Simulation summary

| Crystal | Space group | System | Theory | Remark | Midgap formation energy [eV] |
|---|---|---|---|---|---|
| zircon-type lutetium orthovanadate | - | N_O, at the defect's most favorable μ limit | r2SCAN with HSE06 band edges | - | 3.02 |
| akimotoite (magnesium metasilicate) | R-3 | Mg_Si, at the defect's most favorable μ limit | r2SCAN with HSE06 band edges | further charges may be stable | 0.22 |
| aluminum nitride | - | As_N, at the defect's most favorable μ limit | r2SCAN with HSE06 band edges | - | 3.72 |
| zinc-blende GeSi | - | H_i, at the defect's most favorable μ limit | r2SCAN with HSE06 band edges | - | 2.12 |
| Ba2SrAs4 | Fdd2 | interstitial H, in the growth that favours it most | r2SCAN+rVV10 with HSE06 band edges | further charges may be stable | 1.05 |
| columbite-type magnesium metavanadate | - | Va_O, Wyckoff 8d, x = 0.08, y = 0.12, z = 0.6, optimal growth conditions for forming this defect | r2SCAN with HSE06 band edges | further charges may be stable | 0.51 |
| C4H6N8S2 | P21/c | O_N, defect on 4e at 0.07, 0.72, 0.49, at the chemical potentials of the phases the host would decompose to | r2SCAN+rVV10 with HSE06 band edges | - | 0.23 |
| 2H-silver cobalt oxide | P63/mmc | V_Ag, at the defect's most favorable μ limit | r2SCAN with HSE06 band edges | - | 0.88 |